[r²SCAN+rVV10] Y,H-codoped t-ZrO₂ (P42/nmc) with 6.25% Y on the cation sublattice and 3.12% H on the anion sublattice, fully relaxed, single Zr₃₀Y₂O₆₂H₂ SQS: ECN of H = 2.8, mean bond length at H sites = 2.147 angstrom